DFT results

Crystal	System	Functional	Remark	Mean reaction energy (from zero up to this coverage) [eV]	Mean reaction energy (from 2.4 per nm² up to this coverage) [eV]
Ge(111), with one H on each top Ge atom, after replacing 4.8 H per nm² by F	reaction H(surface) + HF(g) → F(surface) + H2(g), 1.25 nm² cell	rev-vdW-DF2//r2SCAN+rVV10	r2SCAN+rVV10 missed its lab check on metals	-0.35	-0.29